## SnC7 [P-43m]
r2SCAN+rVV10 results
remark: doubtful: it includes the strain energy of another functional's geometry
energy of formation: 1.34 eV/atom

## Hf2ZrPd4As4 [I-42m]
r2SCAN+rVV10 results
energy of formation: -0.76 eV/atom

## K2AuI5 [C2/m]
PBEsol results
energy of formation: -0.95 eV/atom

## HfTi2Te4Se2 [C2/c]
MS-B86bl results
remark: doubtful: it includes the strain energy of another functional's geometry
energy of formation: -0.88 eV/atom

## Ga3Al2AsP3Sb [C2]
r2SCAN results
energy of formation: -0.47 eV/atom

## CaCu4As2 [P42/mnm]
MS0 results
remark: doubtful: it includes the strain energy of another functional's geometry
energy of formation: -0.39 eV/atom

## Bi2In2Sb2Te9 [C2/m], atomically thin sheet, 1L
PET-OMat-S (machine-learned potential) results
remark: doubtful: it includes the strain energy of another functional's geometry
energy of formation: -0.20 eV/atom

## Cd2ZnS2Se [Cmc21]
PBEsol results
energy of formation: -0.65 eV/atom

## Ag2GeTe3 [Cmc2_1]
SCAN+rVV10 results
remark: doubtful: it includes the strain energy of another functional's geometry
energy of formation: -0.01 eV/atom

## Sr4AuGa [P4/mmm]
SOGGA results
remark: doubtful: it includes the strain energy of another functional's geometry
energy of formation: -0.33 eV/atom

## Cu2Al [P-3m1]
r2SCAN+D3(BJ)-ATM results
energy of formation: -0.22 eV/atom
experiment: Cu2Al (γ): formation enthalpy = -68.9 kJ/mol

## BaCa6 [R-3]
r2SCAN results
remark: doubtful: it includes the strain energy of another functional's geometry
energy of formation: 0.04 eV/atom

## Nb5VMo6Si4 [C2]
PET-MAD-S 1.6 (machine-learned potential) results
energy of formation: -0.41 eV/atom

## ordered ScZr1.5Ti0.5NbC4 [C2/m]
r2SCAN+rVV10 results
energy of formation: -0.89 eV/atom

## NH4At [P-43m]
HSE06 results
energy of formation: -0.52 eV/atom

## ordered Bi4Se2.5S0.5 [C2/m]
PET-OMAD-S (machine-learned potential) results
remark: doubtful: it includes the strain energy of another functional's geometry
energy of formation: -0.27 eV/atom

## Cs2BeO2 [C2/m]
LAK results
remark: doubtful: it includes the strain energy of another functional's geometry
energy of formation: -1.99 eV/atom

## Hf4InN [P2/m]
HSE06 results
energy of formation: -0.70 eV/atom

## TiW2Al9 [Fmmm]
r2SCAN results
energy of formation: -0.27 eV/atom

## Hg4Sr3ZnO8 [R-3m]
PBEsol results
energy of formation: -1.47 eV/atom

## CdZn4S3Se2 [I-4m2]
PET-OMat-S (machine-learned potential) results
energy of formation: -0.73 eV/atom

## ordered GaAs0.125P0.375Sb0.5 [C2/m]
PBEsol results
energy of formation: -0.03 eV/atom

## Ca2MgZnN [P4/mmm]
LDA results
energy of formation: -0.58 eV/atom

## PtTa2S6 [C2/m]
r2SCAN results
remark: doubtful: it includes the strain energy of another functional's geometry
energy of formation: -1.01 eV/atom